Simulation summary

r²SCAN run on Al1 N1, substitutional Sc impurity at the Al site paired with a substitutional Si impurity at the Al site, charge -1, C1 symmetry, atom: the defect's Si, with 3 N, 1 Al and 1 Sc as neighbours finished: on-site force constant along the stiffest axis (all other atoms fixed) = 31.1 eV/Å², self-force constant along the middle principal axis with the rest of the lattice frozen = 25.5 eV/Å², lowest eigenvalue of the single-atom Hessian (all other atoms frozen) = 11.8 eV/Å²
r²SCAN run on h-BN, substitutional O impurity at the N site paired with a substitutional O impurity at the N site, at the measured lattice, charge 0, C1 symmetry, atom: the defect's O with the shorter distance to its nearest B, with 2 B as neighbours finished: on-site force constant along the stiffest axis (all other atoms fixed) = 46.5 eV/Å², self-force constant along the middle principal axis with the rest of the lattice frozen = 24.4 eV/Å², lowest eigenvalue of the single-atom Hessian (all other atoms frozen) = 10.4 eV/Å²
r²SCAN run on beta-Ga2O3 (C2/m), interstitial O next to interstitial O, charge 0, at a 3-fold site of O, C1 but nearly Cs symmetry, atom: one of the defect's two O, with 1 O and 1 Ga as neighbours finished: on-site force constant along the stiffest axis (all other atoms fixed) = 29.1 eV/Å², self-force constant along the middle principal axis with the rest of the lattice frozen = 13.0 eV/Å², lowest eigenvalue of the single-atom Hessian (all other atoms frozen) = 2.34 eV/Å²
r²SCAN run on diamond-cubic Ge (Fd-3m), C on Ge's site next to Sb on Ge's site, at the measured lattice, charge +1, C3v symmetry, atom: the defect's C, with 3 Ge and 1 Sb as neighbours finished: on-site force constant along the stiffest axis (all other atoms fixed) = 11.0 eV/Å², self-force constant along the middle principal axis with the rest of the lattice frozen = 11.0 eV/Å², lowest eigenvalue of the single-atom Hessian (all other atoms frozen) = 10.2 eV/Å²
r²SCAN run on ordered Hf0.5Zr0.5O2 (Pc, #7), substitutional N impurity at the O site paired with a substitutional Y impurity at the Zr site, polar orthorhombic phase, Hf and Zr in alternate (001) planes, charge +1, at a 3-fold site of O, C1 symmetry, atom: the defect's N, with 1 O, 2 Hf and 1 Y as neighbours finished: on-site force constant along the stiffest axis (all other atoms fixed) = 34.7 eV/Å², self-force constant along the middle principal axis with the rest of the lattice frozen = 17.1 eV/Å², lowest eigenvalue of the single-atom Hessian (all other atoms frozen) = 6.14 eV/Å²
r²SCAN run on 2H-MoS2 (P63/mmc), Se on S's site next to interstitial H, 2H polytype, at the measured lattice, charge +1, C3v symmetry, atom: the defect's H, with 1 S as neighbours finished: on-site force constant along the stiffest axis (all other atoms fixed) = 21.7 eV/Å², self-force constant along the middle principal axis with the rest of the lattice frozen = 0.90 eV/Å², lowest eigenvalue of the single-atom Hessian (all other atoms frozen) = 0.86 eV/Å², EZP(H) − EZP(D) in the harmonic approximation = 60 meV
r²SCAN run on 4H-SiC, substitutional F impurity at the C site paired with a substitutional N impurity at the C site, 4H polytype, charge -1, C1 symmetry, atom: the defect's N, with 3 Si as neighbours finished: on-site force constant along the stiffest axis (all other atoms fixed) = 34.8 eV/Å², self-force constant along the middle principal axis with the rest of the lattice frozen = 26.0 eV/Å², lowest eigenvalue of the single-atom Hessian (all other atoms frozen) = 13.1 eV/Å²
r²SCAN run on argutite (GeO2), substitutional Al impurity at the Ge site paired with a substitutional Si impurity at the Ge site, charge -1, C2v symmetry, atom: the defect's Si, with 6 O as neighbours finished: on-site force constant along the stiffest axis (all other atoms fixed) = 33.3 eV/Å², self-force constant along the middle principal axis with the rest of the lattice frozen = 25.8 eV/Å², lowest eigenvalue of the single-atom Hessian (all other atoms frozen) = 17.1 eV/Å²
r²SCAN run on Ga1 P1, substitutional N impurity at the P site paired with a substitutional S impurity at the P site, charge +1, Cs symmetry, atom: the defect's N, with 4 Ga as neighbours finished: on-site force constant along the stiffest axis (all other atoms fixed) = 12.5 eV/Å², self-force constant along the middle principal axis with the rest of the lattice frozen = 11.0 eV/Å², lowest eigenvalue of the single-atom Hessian (all other atoms frozen) = 10.2 eV/Å²
r²SCAN run on baddeleyite (ZrO2), substitutional C impurity at the O site paired with a substitutional Si impurity at the Zr site, charge +3, at a 3-fold site of O, C1 symmetry, atom: the defect's Si, with 4 O and 1 C as neighbours finished: on-site force constant along the stiffest axis (all other atoms fixed) = 40.6 eV/Å², self-force constant along the middle principal axis with the rest of the lattice frozen = 29.3 eV/Å², lowest eigenvalue of the single-atom Hessian (all other atoms frozen) = 20.0 eV/Å²
r²SCAN run on Ga1 N1, substitutional Na impurity at the Ga site, charge 0, Cs but nearly C3v symmetry, atom: the defect's Na, with 4 N as neighbours (remark: a nearby empty level may soften the modes too much) finished: on-site force constant along the stiffest axis (all other atoms fixed) = 7.81 eV/Å², self-force constant along the middle principal axis with the rest of the lattice frozen = 6.83 eV/Å², lowest eigenvalue of the single-atom Hessian (all other atoms frozen) = 6.64 eV/Å²
r²SCAN run on Cd1 Te1, substitutional In impurity at the Cd site paired with a substitutional P impurity at the Te site, charge 0, C3v symmetry, atom: the defect's P, with 1 In and 3 Cd as neighbours finished: on-site force constant along the stiffest axis (all other atoms fixed) = 9.69 eV/Å², self-force constant along the middle principal axis with the rest of the lattice frozen = 8.53 eV/Å², lowest eigenvalue of the single-atom Hessian (all other atoms frozen) = 8.52 eV/Å²